{"compound": "gaseous Nb(NH2)3", "system": "name: triamidoniobium", "method": "ωB97X-D3(BJ)", "Hirshfeld charge q(Nb) [e]": 0.61, "lowest Hirshfeld group charge among the amido ligands [e]": -0.22, "highest net Hirshfeld charge of any amide (NH2) ligand [e]": -0.19, "Hirshfeld Nα − Nβ for the Nb atom": 1.84, "lowest Hirshfeld spin population (Nα − Nβ) of one amido ligand": 0.04, "maximum Hirshfeld spin population on a single amido ligand": 0.09}
{"compound": "gaseous Nb(NtBu)Br⁻", "system": "quartet, anion of: bromo(tert-butylimido)niobium", "method": "ωB97X-D3(BJ)", "Hirshfeld charge q(Nb) [e]": 0.05, "Hirshfeld charge on the NtBu ligand [e]": -0.59, "Hirshfeld charge q(Br) [e]": -0.47, "Hirshfeld Nα − Nβ for the Nb atom": 2.93, "Hirshfeld spin population (Nα − Nβ) of the tBuN moiety": 0.01, "Hirshfeld Nα − Nβ for the Br atom": 0.06}
{"compound": "gaseous NbO(NH2)⁻", "system": "quartet, anion of: amidooxoniobium", "method": "ωB97X-D3(BJ)", "remark": "a ground state's spin is unsure", "Hirshfeld charge q(Nb) [e]": -0.09, "Hirshfeld charge q(O) [e]": -0.57, "stockholder (Hirshfeld) charge on the amido ligand [e]": -0.35, "Hirshfeld Nα − Nβ for the Nb atom": 2.94, "Hirshfeld Nα − Nβ for the O atom": 0.00, "Hirshfeld spin population of the amido group": 0.07}
{"compound": "gaseous NbCl4(SMe)⁺", "system": "doublet, cation of: tetrachloro(methanethiolato)niobium", "method": "ωB97X-D3(BJ)", "Hirshfeld charge q(Nb) [e]": 0.77, "least positive Hirshfeld partial charge among the chlorine atoms [e]": -0.03, "most positive stockholder (Hirshfeld) charge of any Cl atom [e]": -0.01, "Hirshfeld charge on the methanethiolato ligand [e]": 0.33, "Hirshfeld Nα − Nβ for the Nb atom": 0.01, "least positive Hirshfeld spin population of any chlorine atom": 0.01}
{"compound": "gaseous NbO2", "system": "name: niobium dioxide", "method": "ωB97X-D3(BJ)", "Hirshfeld charge q(Nb) [e]": 0.84, "Hirshfeld charge q(O) per atom [e]": -0.42, "Hirshfeld Nα − Nβ for the Nb atom": 1.00, "Hirshfeld spin population on each O atom": 0.00}
{"compound": "gaseous Nb(SH)2⁺", "system": "triplet, cation of: bis(sulfanyl)niobium", "method": "ωB97X-D3(BJ)", "Hirshfeld charge q(Nb) [e]": 0.87, "Hirshfeld partial charge on each hydrosulfide ligand [e]": 0.06, "Hirshfeld Nα − Nβ for the Nb atom": 1.94, "Hirshfeld spin population on each sulfanyl ligand": 0.03}
{"compound": "gaseous NbF5⁻", "system": "doublet, anion of: niobium pentafluoride", "method": "ωB97X-D3(BJ)", "Hirshfeld charge q(Nb) [e]": 0.79, "least positive Hirshfeld partial charge among the fluorine atoms [e]": -0.40, "most positive stockholder (Hirshfeld) charge of any F atom [e]": -0.31, "Hirshfeld Nα − Nβ for the Nb atom": 0.83, "least positive Hirshfeld spin population of any fluorine atom": 0.00, "highest Hirshfeld spin population among the fluorine atoms": 0.06}
{"compound": "gaseous NbOF", "system": "name: fluorooxoniobium", "method": "ωB97X-D3(BJ)", "Hirshfeld charge q(Nb) [e]": 0.72, "Hirshfeld charge q(O) [e]": -0.41, "Hirshfeld charge q(F) [e]": -0.31, "Hirshfeld Nα − Nβ for the Nb atom": 1.97, "Hirshfeld Nα − Nβ for the O atom": -0.01, "Hirshfeld Nα − Nβ for the F atom": 0.04}
{"compound": "gaseous Nb(OEt)", "system": "name: ethoxoniobium", "method": "ωB97X-D3(BJ)", "Hirshfeld charge q(Nb) [e]": 0.23, "Hirshfeld fragment charge of the ethoxido ligand [e]": -0.23, "Hirshfeld Nα − Nβ for the Nb atom": 3.91, "spin population on the ethoxido ligand from Hirshfeld analysis": 0.09}
{"compound": "gaseous NbO(OH)2⁺", "system": "singlet, cation of: dihydroxooxoniobium", "method": "ωB97X-D3(BJ)", "Hirshfeld charge q(Nb) [e]": 1.38, "q_Hirshfeld(terminal O on central Nb) [e]": -0.28, "Hirshfeld charge on each OH ligand [e]": -0.05}
{"compound": "gaseous NbF4Cl⁻", "system": "doublet, anion of: chlorotetrafluoroniobium", "method": "ωB97X-D3(BJ)", "Hirshfeld charge q(Nb) [e]": 0.77, "least positive Hirshfeld partial charge among the fluorine atoms [e]": -0.38, "most positive stockholder (Hirshfeld) charge of any F atom [e]": -0.30, "Hirshfeld charge q(Cl) [e]": -0.44, "Hirshfeld Nα − Nβ for the Nb atom": 0.82, "least positive Hirshfeld spin population of any fluorine atom": 0.00}
{"compound": "gaseous NbF5(CO)", "system": "name: carbonylpentafluoroniobium", "method": "ωB97X-D3(BJ)", "Hirshfeld charge q(Nb) [e]": 1.05, "least positive Hirshfeld partial charge among the fluorine atoms [e]": -0.25, "most positive stockholder (Hirshfeld) charge of any F atom [e]": -0.20, "Hirshfeld (stockholder) charge of bound CO [e]": 0.16}
{"compound": "gaseous NbI3", "system": "name: niobium triiodide", "method": "ωB97X-D3(BJ)", "Hirshfeld charge q(Nb) [e]": 0.40, "least positive Hirshfeld partial charge among the iodine atoms [e]": -0.15, "most positive stockholder (Hirshfeld) charge of any I atom [e]": -0.10, "Hirshfeld Nα − Nβ for the Nb atom": 1.83, "least positive Hirshfeld spin population of any iodine atom": 0.01, "highest Hirshfeld spin population among the iodine atoms": 0.08}
{"compound": "gaseous NbF4⁻", "system": "singlet, anion of: niobium tetrafluoride", "method": "ωB97X-D3(BJ)", "Hirshfeld charge q(Nb) [e]": 0.41, "Hirshfeld charge q(F) per atom [e]": -0.35}
{"compound": "gaseous NbMe5⁻", "system": "doublet, anion of: pentamethylniobium", "method": "ωB97X-D3(BJ)", "Hirshfeld charge q(Nb) [e]": 0.64, "minimum Hirshfeld partial charge on any one CH3 ligand [e]": -0.35, "highest signed partial charge on one Me ligand (Hirshfeld partitioning) [e]": -0.29, "Hirshfeld Nα − Nβ for the Nb atom": 0.85, "lowest net spin Nα − Nβ on one Me ligand (Hirshfeld partitioning)": 0.02, "maximum Hirshfeld spin population on a single CH3 ligand": 0.04}
{"compound": "gaseous NbF4⁺", "system": "singlet, cation of: niobium tetrafluoride", "method": "ωB97X-D3(BJ)", "Hirshfeld charge q(Nb) [e]": 1.46, "Hirshfeld charge q(F) per atom [e]": -0.12}
{"compound": "gaseous NbBr2⁺", "system": "triplet, cation of: niobium dibromide", "method": "ωB97X-D3(BJ)", "Hirshfeld charge q(Nb) [e]": 0.90, "Hirshfeld charge q(Br) per atom [e]": 0.05, "Hirshfeld Nα − Nβ for the Nb atom": 1.96, "Hirshfeld spin population on each Br atom": 0.02}